| Crystal | Symmetry | System | Functional | Remark | Result |
|---|---|---|---|---|---|
| slab model of the monoclinic HfO<sub>2</sub> (-101) surface (P21/c, free-standing, 8 cation layers) | - | with 3 × (O replaced by NH) on each face per 35 Å² cell | r2SCAN+rVV10 | not checked against measurements | polar displacement of the cations relative to the anions in the film's middle (in-plane magnitude) 0.057 Å; polar displacement of the cations relative to the anions in the film's middle (out-of-plane magnitude) 0.000 Å |
| the reaction Ni(acac)2* → Ni(acac)* + acac* on Al/Ni-terminated NiAl(110) precovered with 1.8 acac per nm² | - | 1.64 nm² cell, acac: acetylacetonate | harmonic transition-state theory on rev-vdW-DF2 | this method missed its lab check on clean surfaces' barriers; DFT didn't follow the whole path; may be too fast, as any rise to the separated fragments isn't counted | log10 of the forward rate constant in s⁻¹ (200 °C) 7.8; log10 of the forward rate constant in s⁻¹ (300 °C) 8.7; log10 of the forward rate constant in s⁻¹ (400 °C) 9.3; log10 of the reaction probability per collision from the gas (300 °C, if the layer doesn't block it) 0.0 |
| polar orthorhombic (Pca21) ZrO<sub>2</sub> with Y on 6.25% of the cation sites and Ta on 6.25% of the cation sites | - | (001) film at +2% biaxial strain, one quasi-random Zr28Y2Ta2O64 cell, uniform polarization reversal with the polar and spacer layers swapping roles | HSE06 on r2SCAN+rVV10 geometries | not checked against measurements; the path passes a structure below both polar states; may be too low, as this method's own top may lie elsewhere | switching barrier 0.3 meV per formula unit |
| gas-phase ion-pair formation e⁻ + Ru(EtCp)Me(CO) → Ru(EtCp)(CO)⁺ + CH3⁻ + e⁻ | - | - | r2SCAN-D4//ωB97X-D3(BJ) | not checked against measurements | thermochemical threshold energy at 0 K 8.90 eV |
| cubic Cu | Fm-3m, No. 225 | vacancy-trapped sulfur, vacancies in equilibrium, under 1 bar of S2, if no compound forms | PBEsol on rescaled r2SCAN geometries | not checked against measurements | log10 of the solubility in S atoms per host atom (400 °C) -2.3; log10 of the solubility in S atoms per host atom (800 °C) -2.7 |
| adsorbate-free α-Al<sub>2</sub>O<sub>3</sub>(0001) | - | band of the antisymmetric C-H stretch of CH3 bonded to Si (the higher in wavenumber of 2 such; 3 modes per cell) at the reacting site after the step SiMe3(NMe2) → SiMe3* + NMe2*, 1.4 nm² cell | DFT (PBEsol) | not checked against measurements; the product may have lower forms; rough, from few k-points | infrared intensity (per cell, summed over both in-plane directions) 0.9 km/mol |
| polar orthorhombic (Pca21) HfO<sub>2</sub> with Al on 3.12% of the cation sites and Nb on 3.12% of the cation sites | - | stress-free, one quasi-random Hf30AlNbO64 cell, uniform polarization reversal through the tetragonal structure | DFT (LDA) | the same calculation in r2SCAN+rVV10 missed its lab check; the tetragonal structure is distorted; real films switch at far lower fields | intrinsic coercive field from the path's steepest slope (forward) 17.3 MV/cm; intrinsic coercive field from the path's steepest slope (backward) 16.6 MV/cm |
| a free-standing (010) film of 4 cation layers cut from polar orthorhombic (Pca21) ZrO2 | - | polar axis c, with 2 H2O taken up on each face per 27 Å² cell | one-shot HSE06 on r2SCAN+rVV10 orbitals and geometries | this method missed its lab check; it may have no barrier to the lower form; sensitive to the arrangement of H; only metastable; the k-mesh can miss a band edge | ionisation energy (from the bulk band edge, mean of both faces) 7.95 eV |
| amorphous Ga<sub>2</sub>O<sub>3</sub> (a-Ga<sub>2</sub>O<sub>3</sub>) | - | O atom (neighbours Ga at 1.85 Å (which has 4 O), Ga at 1.88 Å (4 O), Ga at 1.92 Å (4 O); 3.63 Å from the defect) at an O vacancy holding one H (charge 0; as H on metal; the missing O was bonded to 3 Ga; nearest metals Ga at 1.7 Å, Ga at 1.9 Å, Ga at 2.1 Å, Ga at 2.8 Å and Ga at 3.1 Å) | DFT (r2SCAN) | a learned potential made the glass; this form is never the stable one in HSE06 | net s spin on the atom (in its PAW sphere) 0.012 electrons; net p spin on the atom (in its PAW sphere) 0.052 electrons |
| InAs | - | Sn<sub>In</sub> center, charge +1 | hybrid DFT (HSE06) | - | distance from Sn to As (the 4 nearest As) 2.64 Å; stretching force constant between Sn and As (the 4 nearest As) 5.7 eV/Å² |
| wurtzite GaN | P63mc | interstitial Fe, with the pure elements as reservoirs | hybrid DFT (HSE06) | a lower state may be missing; a hybrid suits this metal reservoir poorly; not checked against measurements | formation energy with Fermi level in mid gap 4.23 eV; most stable charge with Fermi level in mid gap 2 e; formation energy with Fermi level at valence band top (charge +3) 0.86 eV; formation energy with Fermi level at valence band top (charge +2) 1.02 eV; formation energy with Fermi level at valence band top (charge +1) 2.80 eV |
| gaseous GeH2(CO) | - | name: carbonyldihydridogermanium | binary-encounter-Bethe (BEB) theory on Hartree-Fock orbitals with an ωB97M-V threshold | not checked against measurements | electron-impact ionization rate coefficient (Maxwellian electrons, kT = 2 eV) 3.9e-16 m³/s; electron-impact ionization rate coefficient (Maxwellian electrons, kT = 3 eV) 2.5e-15 m³/s; electron-impact ionization rate coefficient (Maxwellian electrons, kT = 5 eV) 1.3e-14 m³/s; electron-impact ionization rate coefficient (Maxwellian electrons, kT = 10 eV) 5.8e-14 m³/s |
| Al(CH<sub>3</sub>)<sub>2</sub>Cl(ads) + Ti(CH<sub>3</sub>)Cl<sub>3</sub>(ads) → Al(CH<sub>3</sub>)<sub>2</sub>Cl<sub>2</sub>(ads) + Ti(CH<sub>3</sub>)Cl<sub>2</sub>(ads) on Al-terminated γ-TiAl(110) | - | - | optB88-vdW//rev-vdW-DF2 | the same calculation in rev-vdW-DF2 missed its lab check; the saddle is only one stage's, and another may be higher; DFT didn't follow the whole path | activation barrier from the separately adsorbed reactants 0.72 eV |
| the gas-phase ion-pair formation e⁻ + 4-CF3C6H4NH2 → C7H6F2N⁺ (SMILES Nc1ccc([C](F)F)cc1) + F⁻ + e⁻ | - | parent molecule: 4-(trifluoromethyl)aniline | B2GP-PLYP-D3(BJ)//ωB97X-D3(BJ) | not checked against measurements | thermochemical threshold energy at 0 K 7.61 eV |
| ring-C6 adsorbed on Al-terminated Al3Ti(110) | - | ring-C6: a ring of bare carbon atoms | RPBE//rev-vdW-DF2 | the same calculation in rev-vdW-DF2 missed its lab check; the surface itself rearranges | formation energy (against CH4(g) and H2(g)) 12.85 eV |
| gaseous Hf(NEtMe)4 | - | name: tetrakis(ethylmethylamido)hafnium (TEMAH) | B2GP-PLYP-D3(BJ)//ωB97X-D3(BJ) | not checked against measurements | vertical ionization energy 7.35 eV; adiabatic ionization energy 6.81 eV |
| thermal ALD of Ru on Ru(10-15) from (1-isopropyl-4-methylbenzene)(cyclohexa-1,3-diene)ruthenium and H<sub>2</sub>O | - | doses: 10 Pa for 2 s then 100 Pa for 10 s, with 5 s purges, chd: 1,3-cyclohexadiene, cymene: p-cymene | a mean-field microkinetic model on RPBE//rev-vdW-DF2 (worse than guessing on published processes) | this model missed its lab check; every site acts as a step edge in the model; the precursor already loosens a ligand as it lands; the model has no sink for the precursor's carbon, so any that stays limits growth; no growth of Ru; that may be false, as this functional puts deposition too far uphill | net Ru growth per cycle (100 °C) 0.029 atoms/nm² |
| cyclo[C(CH<sub>2</sub>CH<sub>3</sub>)(SiH<sub>2</sub>)CHCHCHCH]* → cyclo[C(CH<sub>2</sub>CH<sub>3</sub>)(SiH)CHCHCHCH]* + H* on Ni-terminated δ-Ni<sub>2</sub>Si(100) (axes b < a < c) | - | - | harmonic transition-state theory on rev-vdW-DF2 | this method missed its lab check on barriers | log10 of the forward rate constant in s⁻¹ (200 °C) 11.7; log10 of the forward rate constant in s⁻¹ (300 °C) 12.0; log10 of the forward rate constant in s⁻¹ (400 °C) 12.3; log10 of the backward rate constant in s⁻¹ (300 °C, per site at unit coverages) 11.6 |
| the gas-phase ion-pair formation e⁻ + SiCl3(NiPr2) → SiCl2(NiPr2)⁺ + Cl⁻ + e⁻ | - | - | r2SCAN-D4//ωB97X-D3(BJ) | not checked against measurements | thermochemical threshold energy at 0 K 7.50 eV |
| gaseous CoCl⁺ | - | quartet, cation of: cobalt monochloride | ωB97X-D3(BJ) | - | Hirshfeld charge on the Co atom 1.00 e; Hirshfeld charge on the Cl atom 0.00 e; Hirshfeld spin population on the Co atom 2.70; Hirshfeld spin population on the Cl atom 0.30 |
| slab model of the monoclinic Hf<sub>0.5</sub>Zr<sub>0.5</sub>O<sub>2</sub> (001) surface (P21/c, free-standing, 6 cation layers) | - | Hf and Zr in alternate planes, with 2 H2O taken up on each face per 27 Å² cell | r2SCAN+rVV10 | not checked against measurements; sensitive to the arrangement of H; the k-mesh can miss a band edge | electron affinity (from the bulk band edge, face with the higher vacuum level) 2.14 eV; electron affinity (from the bulk band edge, face with the lower vacuum level) 1.89 eV |
| a-SiO<sub>2</sub> (4.1 OH/nm²) | - | Mo(C6H6)2 adsorbed on a full inhibitor layer of bis(dimethylamino)dimethylsilane (bound by SiMe2(NMe2)2 + H* → SiC4H12N* + C2H7N; 2.1 per nm²), 1.45 nm² cell | HSE06-D3(BJ)//r2SCAN+rVV10 | not checked against measurements; a structure isn't fully relaxed; one patch of a glass that a learned potential made; the slab has a lower form | molecular adsorption energy (negative if bound) -0.79 eV |
| amorphous In-Ga-O with In:Ga = 1:5 | - | In atom (neighbours O at 2.08, 2.11, 2.15, 2.19 and 2.44 Å; nearest metal Ga at 3.15 Å; 4.59 Å from the defect) at an O vacancy (charge +1; the missing O was bonded to 4 Ga; nearest metals Ga at 1.9 Å, Ga at 2.1 Å, Ga at 2.4 Å, Ga at 2.4 Å and Ga at 3.2 Å) | HSE06 on r2SCAN geometries | a learned potential made the glass; this form is never the stable one in HSE06 | net s spin on the atom (in its PAW sphere) 0.008 electrons; net p spin on the atom (in its PAW sphere) 0.003 electrons; net d spin on the atom (in its PAW sphere) 0.001 electrons |
| dissociative electron attachment to gas-phase HfCl<sub>2</sub>Br yielding HfClBr⁻ + Cl | - | - | r2SCAN-D4//ωB97X-D3(BJ) | not checked against measurements | thermochemical threshold energy at 0 K 4.14 eV |